Simulation summary

trigonal SnGe2SeTe2 (space group P3m1, No. 156) was studied in r²SCAN+rVV10 (remark: without LO-TO splitting), where its highest optical phonon frequency at Γ equals 183 1/cm.